First-principles data

| formula | space group | case | theory | remark | result | expt. |
|---|---|---|---|---|---|---|
| Ta<sub>2</sub>Nb<sub>3</sub>Fe | Cm | - | HSE06 | - | computed energy gap 0.00 eV | - |
| Co<sub>2</sub>GaGe<sub>2</sub>(0001) surface | P-3m1 | t<sub>film</sub> = 18.9 Å | LDA | - | N(E) within ~0.2 eV of E<sub>F</sub> 0.377 states/eV per atom | - |
| Ca<sub>2</sub>PdPtAu<sub>2</sub>Al<sub>4</sub> | Amm2 | - | r2SCAN | - | longitudinal wave velocity of the polycrystalline aggregate 4.061 km/s; transverse elastic wave velocity in the polycrystal 1.800 km/s; Debye temperature from elastic constants 224.4 K | - |
| ilmenite-type MgGeO3 | R-3 | Te substituting for Mg, 1 in 8 | vdW-DF3-opt1 | - | substitution energy 8.78 eV | - |
| Ba<sub>2</sub>YB<sub>2</sub>O<sub>6</sub>Cl | P2<sub>1</sub>/m | neutral V<sub>O</sub> defect (site 3 of 4), 48-site supercell | DD-r²SCANH | - | computed ε(lowest unoccupied) − ε(highest occupied) 4.330 eV | - |
| PdSe2 | Pa-3 | - | PET-OMat-S (machine-learned potential) | - | formation energy from the elements -0.27 eV atom⁻¹ | - |
| Nb<sub>3</sub>Rh | Pm-3n | Cd<sub>Rh</sub> defect, 25% Cd doping | PBEsol | - | N(E) within ~0.4 eV of E<sub>F</sub> 0.979 states/eV per atom | - |
| CdNb<sub>2</sub>O<sub>6</sub> | Amm2 | - | PBEsol | doubtful | hole effective mass m<sub>h</sub>* harmonically averaged over directions 2.990 mₑ | - |
| LaPdGe<sub>2</sub>Si(100) surface | I4mm | t<sub>film</sub> = 4.4 Å | HSE06 | doubtful: it includes the strain energy of another functional's geometry | specific surface energy 0.92 J/m² | - |
| CaNi<sub>3</sub>O<sub>4</sub> | Pm-3n | neutral V<sub>O</sub> defect, 32-site supercell | SG4 | - | N(E) within ~0.4 eV of E<sub>F</sub> 0.491 states/eV per atom | - |
| AuAlSeS | Cm | - | HSE06 | - | incompressibility 76 GPa | - |
| Ga<sub>8</sub>N<sub>3</sub>As<sub>4</sub>Sb | P3m1 | - | PET-MAD-S 1.6 (machine-learned potential) | - | VRH shear modulus G 37.02 GPa; Hill-averaged Young's modulus 96.56 GPa; C<sub>11</sub> 122.2 GPa; C<sub>12</sub> 63.07 GPa; C<sub>13</sub> 48.19 GPa; C<sub>33</sub> 181.4 GPa | - |
| 4H hexagonal Ag(11-20) surface | - | t<sub>film</sub> = 4.3 Å | HSE03 | - | work function 4.19 eV | Ag (phase not stated): work function = 4.26 eV (polycrystal, not well substantiated, photoelectric) |
| PtSn<sub>2</sub>(010) surface | P2<sub>1</sub>/c | t<sub>film</sub> = 6.6 Å | r²SCAN+SOC | doubtful: it includes the strain energy of another functional's geometry | specific surface energy 0.82 J/m² | - |
| ZrSn<sub>2</sub>S<sub>6</sub> | P-31m | - | rVV10 | without LO-TO splitting | top zone-centre optical mode 309 cm⁻¹ | - |
| InGa3Se4 | Pmm2 | I substituting for Se (site 2 of 4), 1 in 16 | r²SCAN+D3(BJ) | - | a 3.848 Å; cell parameter along the b axis 16.42 Å; c 6.662 Å; average distance from the impurity site to the 3 nearest atoms 2.903 Å; volume change per atom 1.646 % | - |
| Zr5TaGe4 | P4/m | neutral Zr vacancy (6-fold site), 30-atom cell | mTASK | - | N(E) within ~0.4 eV of E<sub>F</sub> 0.533 states/eV per atom | - |
| Mo<sub>3</sub>Al<sub>8</sub>(100) surface | C2/m | t<sub>film</sub> = 13.5 Å | r2SCAN | - | specific surface energy 2.47 J/m² | - |
| BaYCuTe3 | Cmcm | Br substituting for Te (6-fold site), 1 in 18 | PET-OMAD-S+D3(BJ) (machine-learned potential) | - | substitution energy -0.67 eV | - |
| Hf<sub>2</sub>S<sub>2</sub>TeSe | Imm2 | - | LDA | doubtful: it includes the strain energy of another functional's geometry | formation energy from the elements -1.33 eV atom⁻¹ | - |
| PtB(100) surface | I4/mmm | t<sub>film</sub> = 7.6 Å | LDA | - | work function 5.29 eV | - |
| Ti<sub>2</sub>PtPdGa<sub>2</sub> | P-6m2 | Pb<sub>Ga</sub> defect (next to 3 Pd, 2 Pt and 6 Ti), on 1 of 12 sublattice sites | HSE06 | - | substitution energy 1.56 eV | - |
| CoAl<sub>2</sub> | P4/mmm | neutral Al<sub>i</sub> defect, 24-site supercell | r2SCAN | - | largest displacement of a host atom 0.413 Å | - |
| V11Fe | Immm | (001) surface, 6.2 Å film | HSE06 | doubtful: it includes the strain energy of another functional's geometry | specific surface energy 2.94 J/m² | - |